r2SCAN gives strontium palladium germanide (SrPdGe3) (Fmm2) a volume of 20.7 A^3/atom.

BEEF-vdW gives barium zirconium lead oxide (Ba4Zr3PbO12) (Im-3m) a volume of 15.5 A^3/atom.